DFT results

AgNiY (Pmma, no. 51) was studied in rSCAN (remark: doubtful: it includes the strain energy of another functional's geometry), where its formation energy from the elements equals -0.3 eV atom⁻¹.
Sn₃Si₃C₄Ge₂ (Cm, no. 8) (biaxial ε∥ = +0.8%, (001) plane) was studied in DFT-PBEsol, where its volume equals 17 Å³/atom.
Within DFT (r2SCAN), CdSbP (C2, no. 5) is found to have a hole conductivity effective mass (directional harmonic mean) of 0.174 m_e.
Re₂Nb₂S₇Te (Pm, no. 6) was studied in HISS, where its computed band gap equals 1.1 eV.